DFT results

glassy InGaZnO4, O atom (bonded to 1 In, 1 Ga and 1 Zn at 1.82 to 2.25 Å), defect-free, melt-quenched sample 5 by LAK on r²SCAN geometries (remark: such values missed their lab check; a learned potential made the glass) → quadrupole coupling C_Q of ¹⁷O 3.84 MHz